Within PBEsol, cubic VZr in Pm-3m (+2.4% strain applied along the [001] axis) (remark: doubtful) is found to have a N(E) within ~0.4 eV of EF of 1.200 states/eV per atom. Within PBE, tetragonal Co12MoNb3 in P4/mmm (+1% (001) biaxial strain) is found to have a N(E) within ~0.4 eV of EF of 1.037 states/eV per atom, a strain energy per atom of 2.690 meV atom⁻¹ and a direction-averaged in-plane stress σip (positive for tension) of 3.772 GPa. trigonal CPbSiSn in P3m1 was studied in r2SCAN+rVV10, where its N(E) within ~0.4 eV of EF equals 0.327 states/eV per atom. orthorhombic HfN3Zr2 in Cmmm was studied in r2SCAN, where its N(E) within ~0.4 eV of EF equals 0.301 states/eV per atom.